Calculated properties

[Eliashberg theory (on r²SCAN's linear response, with PBEsol's spin-orbit correction)] Bi₂CoHf₆ (#189): product of λ and the phonons' mean square energy in r2SCAN, with any correction for spin-orbit coupling = 89 meV², logarithmic mean energy of the phonons that couple = 9.1 meV
[r²SCAN] CuMg₄La (#189): product of λ and the phonons' mean square energy in r2SCAN, with any correction for spin-orbit coupling = 104 meV², logarithmic mean energy of the phonons that couple = 12.8 meV
[r²SCAN] CrB-type vanadium monoboride: product of λ and the phonons' mean square energy in r2SCAN, with any correction for spin-orbit coupling = 497 meV², logarithmic mean energy of the phonons that couple in r2SCAN, with any correction for spin-orbit coupling = 42.7 meV
[Eliashberg theory (on r²SCAN's linear response, with PBEsol's spin-orbit correction)] aurostibite (gold diantimonide): product of λ and the phonons' mean square energy in r2SCAN, with any correction for spin-orbit coupling = 48 meV², logarithmic mean energy of the phonons that couple in r2SCAN, with any correction for spin-orbit coupling = 8.5 meV
[Eliashberg theory (on r²SCAN's linear response, with PBEsol's spin-orbit correction)] NbHf₄N₄ (#87): product of λ and the phonons' mean square energy in r2SCAN, with any correction for spin-orbit coupling = 736 meV², logarithmic mean energy of the phonons that couple in r2SCAN, with any correction for spin-orbit coupling = 25.7 meV
[Eliashberg theory (on r²SCAN's linear response, with PBEsol's spin-orbit correction)] RhThSi₃ (#107): product of λ and the phonons' mean square energy in r2SCAN, with any correction for spin-orbit coupling = 270 meV², logarithmic mean energy of the phonons that couple = 18.8 meV
[Eliashberg theory (on r²SCAN's linear response, with PBEsol's spin-orbit correction)] Sn₅GaNiY₂ (#38): product of λ and the phonons' mean square energy in r2SCAN, with any correction for spin-orbit coupling = 78 meV², logarithmic mean energy of the phonons that couple in r2SCAN, with any correction for spin-orbit coupling = 11.9 meV
[r²SCAN] NiAs-type titanium arsenide: product of λ and the phonons' mean square energy in r2SCAN, with any correction for spin-orbit coupling = 200 meV², logarithmic mean energy of the phonons that couple in r2SCAN, with any correction for spin-orbit coupling = 21.5 meV